First-principles data

| formula | symmetry | system | method | remark | theoretical energy gap [eV] | measured |
|---|---|---|---|---|---|---|
| Fr2NaLiSe2 | P-4m2 | -1.5% uniaxial strain along [100] | r²SCAN+rVV10 | - | 2.31 | - |
| BaTiAs2O8 | P-3 | +4.5% biaxial strain in the (0001) plane, other dimensions held | HSE | - | 4.35 | - |
| Ba3Sc2Bi4 | C2/m | +1.5% biaxial strain in the (100) plane | evGW0@r²SCAN | doubtful: the step to a band edge, which was taken from another method's bands, may not hold here | 1.19 | - |
| YPdAl5 | P4/mmm | +1% uniaxial strain along [100] | HISS+SOC | - | 0.00 | - |
| C6H16O14 | P-1 | at 1 GPa | GLLB-SC | - | 8.40 | - |
| FrCsPtH2 | P4/nmm | - | DD-r²SCANH | - | 2.70 | - |
| GaAl4N2As3 | I-4m2 | at 12 GPa | r²SCAN | - | 0.00 | - |
| 2H-AlN | - | - | HSE | - | 5.62 | band gap 6.2 eV (wurtzite, 298 K) |